Simulation summary

[ωB97X-D3(BJ)] gaseous AlH2(NH3)⁻, singlet, in loosely held pieces, anion of: amminedihydridoaluminium: zero-point energy EZP = 1.268 eV, lowest normal-mode frequency (harmonic) = 120 cm⁻¹, highest ν_harm = 3598 cm⁻¹
[ωB97X-D3(BJ)] gaseous TiOI2, name: diiodooxotitanium: zero-point energy EZP = 0.127 eV
[ωB97X-D3(BJ)] gaseous MoBr2(CO)3, name: dibromotricarbonylmolybdenum (remark: a ground state's spin is unsure): zero-point energy EZP = 0.739 eV
[ωB97X-D3(BJ)] gaseous Sn(vinyl)2⁻, doublet, anion of: divinyltin: zero-point energy EZP = 2.202 eV
[ωB97X-D3(BJ)] gaseous C2HF5⁺, doublet, cation of: pentafluoroethane: zero-point energy EZP = 0.987 eV, lowest normal-mode frequency (harmonic) = 44 cm⁻¹, highest ν_harm = 3113 cm⁻¹
[ωB97X-D3(BJ)] gaseous Mo(NtBu)2F2⁻, doublet, anion of: bis(tert-butylimido)difluoromolybdenum: zero-point energy EZP = 6.982 eV
[ωB97X-D3(BJ)] gaseous 1-C6H12⁺, doublet, cation of: 1-hexene: zero-point energy EZP = 4.483 eV
[ωB97X-D3(BJ)] gaseous ZrCpF⁺, doublet, cation of: (cyclopentadienyl)fluorozirconium: zero-point energy EZP = 2.339 eV
[ωB97X-D3(BJ)] gaseous Se(OEt), name: ethoxoselenium: zero-point energy EZP = 1.927 eV
[ωB97X-D3(BJ)] gaseous MoH2Cl⁺, quintet, rearranged, cation of: chlorodihydridomolybdenum: zero-point energy EZP = 0.411 eV
[ωB97X-D3(BJ)] gaseous VI3⁺, doublet, cation of: vanadium triiodide: zero-point energy EZP = 0.073 eV
[ωB97X-D3(BJ)] gaseous InMe2(NMe2)⁻, doublet, anion of: (dimethylamido)dimethylindium: zero-point energy EZP = 4.068 eV